Calculated properties

| Formula | Space group | Case | Method | V/N [Å³ per atom] |
|---|---|---|---|---|
| ZrPdNiGa | F-43m | - | r2SCAN+rVV10 | 15.1 |
| MoNi2Al | P4/mmm | - | BLYP | 13.1 |
| Ta2CN | P3m1 | -2% biaxial strain in the (0001) plane | PBEsol | 13.0 |
| NbVCN | P-6m2 | - | PET-OMat-S (machine-learned potential) | 10.4 |